First-principles data

thermal ALD of iridium on Ir(111) with IrCl(CO)3 as the precursor, followed by O2 and then CH3OH, doses: 10 Pa for 2 s then 100 Pa for 10 s then 100 Pa for 10 s, with 5 s purges
functional: a mean-field microkinetic model on r²SCAN+rVV10//rev-vdW-DF2 (worse than guessing on published processes)
remark: this model missed its lab check; the model has no sink for the precursor's carbon, so any that stays limits growth; no growth of Ir; that may be false, as this functional puts deposition too far uphill; not yet steady
net Ir GPC at 100 °C: 0.0072 atoms/nm²